compound & space group & method & remark & highest zone-center phonon [cm-1] \\
\hline
In4Rh3 & R-3m, no. 166 & PET-OMAD-S (machine-learned potential) & without LO-TO splitting & 193 \\
Hg3Cd2STe4 & Cm, no. 8 & PET-MAD-S 1.6 (machine-learned potential) & without LO-TO splitting & 246 \\
SrLaAsS & R3m & PBEsol & without LO-TO splitting & 206 \\
SnCo2Ge & P21/c, no. 14 & PBEsol & without LO-TO splitting & 316 \\
Pb6S5Te & P2/m & MACE-MPA-0 (machine-learned potential) & without LO-TO splitting & 255 \\
Cu3Ba2O5 & Cmmm, no. 65 & PBEsol & without LO-TO splitting & 567 \\
VW3Cr4 & P4/mmm & PBEsol & without LO-TO splitting & 347 \\
RuY3Ba & P63/mmc, no. 194 & PBEsol & without LO-TO splitting & 207 \\
AgZrHf & I4mm, no. 107 & MACE-MPA-0 (machine-learned potential) & without LO-TO splitting & 172 \\
Ni8Sn2Sb & Immm & PBEsol & without LO-TO splitting & 268 \\
MoTiV2O8 & Immm, no. 71 & CHGNet 0.3.0 (machine-learned potential) & without LO-TO splitting & 582 \\
Mn2Fe3Pd3Ni2 & P4mm & SevenNet-0 (machine-learned potential) & not the ground state; doubtful: it relaxed to a cell whose proportions differ from the given one's by over 8%; without LO-TO splitting & 316 \\
Ga6Mn5 & Immm, no. 71 & SevenNet-l3i5 (machine-learned potential) & without LO-TO splitting & 260 \\
MnCa2N3 & P-1, no. 2 & r2SCAN & doubtful; without LO-TO splitting & 877 \\
In4ScN5 & Cm, no. 8 & PBEsol & without LO-TO splitting & 596 \\
Sn3Pd2RhYLa2 & Amm2, no. 38 & MACE-MPA-0 (machine-learned potential) & without LO-TO splitting & 177 \\
Al8Cu3Ag2 & Cmmm, no. 65 & MACE-MPA-0 (machine-learned potential) & without LO-TO splitting & 305 \\
Zr2Sn & P63/mmc & PET-OMat-S (machine-learned potential) & without LO-TO splitting & 212 \\
Pt2RhRu3 & P3m1, no. 156 & PBEsol & without LO-TO splitting & 283 \\
dicopper tin trisulfide (Cu2SnS3) & Cmc21, no. 36 & PET-MAD-S 1.6 (machine-learned potential) & without LO-TO splitting & 355 \\
TiHfSe4 & Imma, no. 74 & MACE-MPA-0 (machine-learned potential) & without LO-TO splitting & 243 \\
Zn4YSr3 & P4/mmm, no. 123 & PBEsol & without LO-TO splitting & 140 \\
VZnGa2 & I-4m2 & PBEsol & without LO-TO splitting & 282 \\
Ra2CaSeO6 & Fm-3m & PET-MAD-S 1.6 (machine-learned potential) & without LO-TO splitting & 601 \\